DFT results

Crystal & Symmetry & Functional & Volume [Å3/atom] \\
\hline
EuCl2 & Pnma & r2SCAN meta-GGA & 25.2 \\
ordered YCd$_{0.5}$Mg$_{0.25}$Zn$_{0.25}$AsO & I-42m & HSE06 hybrid DFT & 18.4 \\